DFT-PBE predicts that Nb₄Ir₇Si₆ in Im-3m (no spin) has a ρ_calc of 12.27 g/cm3, an E_coh per atom of 6.84 eV/atom and a D(EF) of 1.53 per eV per atom.